DFT results

r²SCAN gives Ba₂MgC₆O₆N₆ (R3̄, rhombohedral) a density of 3.83 g/cm³, an energy above competing phases of 3 meV/atom and a cohesive energy of 5.94 eV/atom.

r²SCAN gives Ta₂V₃Ge (P6₃/mmc, hexagonal) a density of 10.90 g/cm³, an energy above competing phases of 18 meV/atom, a cohesive energy of 5.92 eV/atom and a states at Fermi level of 1.14 per eV per atom.

r²SCAN predicts that LiLaW₂O₈ (P1̄, triclinic) has a density of 6.64 g/cm³, an energy above competing phases of -8 meV/atom and a cohesive energy of 6.43 eV/atom.

r²SCAN predicts that Hf₂CuGa₃ (R3̄m, rhombohedral) has a density of 10.90 g/cm³, an energy above competing phases of 40 meV/atom, a cohesive energy of 4.64 eV/atom and a states at Fermi level of 0.51 per eV per atom.

r²SCAN+rVV10 gives BiIn₂Te₄ (I4/m, tetragonal) a density of 6.30 g/cm³, an energy above competing phases of 78 meV/atom and a cohesive energy of 2.85 eV/atom.

r²SCAN+rVV10 gives chalcopyrite CuInSe₂ (nonmagnetic calculation) a density of 5.77 g/cm³, a cohesive energy of 3.58 eV/atom and a states at Fermi level of 0.002 per eV per atom. Measurements on CuInSe2 (I-42d) find a cohesive energy of 3.239 eV per atom (heat of atomization). Measurements on CuInSe2 (chalcopyrite, I-42d) find a density of 5.65 g/cm³.

r²SCAN gives ScInS3 (Cmc21) a density of 3.53 g/cm³, an energy above competing phases of 45 meV/atom and a cohesive energy of 4.48 eV/atom.

r²SCAN gives SrPd₂Si₂ (I4/mmm, tetragonal) a density of 6.39 g/cm³, an energy above competing phases of -12 meV/atom, a cohesive energy of 4.63 eV/atom and a states at Fermi level of 0.54 per eV per atom.

r²SCAN gives ordered Ge₀.₅Si₀.₅O₂ (P3₁21, trigonal) a density of 3.50 g/cm³, an energy above competing phases of 49 meV/atom and a cohesive energy of 5.66 eV/atom.

r²SCAN+rVV10 predicts that hexagonal WSi₂ (P6₂22, hexagonal) (nonmagnetic calculation) has a density of 10.01 g/cm³ and a cohesive energy of 6.26 eV/atom. Experiment gives WSi2 (CrSi2 type (C40), P6222) a density of 10.12 g/cm³ (X-ray density).

r²SCAN+rVV10 gives Rb2MgI4 (I4/mmm) a density of 3.92 g/cm³, an energy above competing phases of 38 meV/atom and a cohesive energy of 2.80 eV/atom.

r²SCAN predicts that Ni₂MnGe (I4/mmm, tetragonal) has a density of 8.43 g/cm³, an energy above competing phases of 18 meV/atom, a cohesive energy of 4.40 eV/atom and a states at Fermi level of 0.38 per eV per atom.

r²SCAN predicts that L21 Ni₂VGa has a density of 8.36 g/cm³, an energy above competing phases of 16 meV/atom, a cohesive energy of 4.49 eV/atom and a states at Fermi level of 0.71 per eV per atom.

r²SCAN+rVV10 predicts that Lu₃Ru₂Cd (P4/mmm, tetragonal) has a density of 11.65 g/cm³, an energy above competing phases of -9 meV/atom, a cohesive energy of 5.24 eV/atom and a states at Fermi level of 0.60 per eV per atom.

r²SCAN predicts that CsSCN (Pnma, orthorhombic) has a density of 2.97 g/cm³, an energy above competing phases of 7 meV/atom and a cohesive energy of 4.57 eV/atom. In the lab, CsSCN (Pnma) shows a density of 2.98 g/cm³ (orthorhombic).

r²SCAN+rVV10 gives Sc₅As₄Se (Immm, orthorhombic) a density of 4.94 g/cm³, an energy above competing phases of 2 meV/atom, a cohesive energy of 5.30 eV/atom and a states at Fermi level of 0.20 per eV per atom.

r²SCAN gives SrIr₂Al₅ (Immm, orthorhombic) a density of 6.63 g/cm³, an energy above competing phases of 31 meV/atom, a cohesive energy of 4.99 eV/atom and a states at Fermi level of 0.41 per eV per atom.

r²SCAN predicts that DyMgPd (P6̄2m, hexagonal) has a density of 7.59 g/cm³, an energy above competing phases of -14 meV/atom and a states at Fermi level of 0.80 per eV per atom.

r²SCAN+rVV10 gives (NO2)AsF6 (C2/m) a density of 3.26 g/cm³, an energy above competing phases of -128 meV/atom and a cohesive energy of 3.58 eV/atom.

r²SCAN predicts that MgZnO2 (P3m1) has a density of 4.28 g/cm³, an energy above competing phases of 53 meV/atom and a cohesive energy of 4.47 eV/atom.

r²SCAN gives Ta₃B₂ (P4/mbm, tetragonal) a density of 14.92 g/cm³, an energy above competing phases of -32 meV/atom, a cohesive energy of 7.99 eV/atom and a states at Fermi level of 0.24 per eV per atom. Experimentally, it has a density of 15.01 g/cm³ (D5a, tetragonal).

r²SCAN gives SrZrO₃ (P6₃/mmc, hexagonal) a density of 5.08 g/cm³, an energy above competing phases of 123 meV/atom and a cohesive energy of 6.66 eV/atom. In the lab, SrZrO3 (Pnma) shows a density of 5.48 g/cm³.

r²SCAN predicts that ZrNb₃C (Pnma, orthorhombic) has a density of 7.84 g/cm³, an energy above competing phases of 264 meV/atom, a cohesive energy of 6.67 eV/atom and a states at Fermi level of 0.61 per eV per atom.

r²SCAN predicts that Nb2S (P4/nmm) has a density of 6.83 g/cm³, an energy above competing phases of 28 meV/atom, a cohesive energy of 6.04 eV/atom and a states at Fermi level of 0.70 per eV per atom.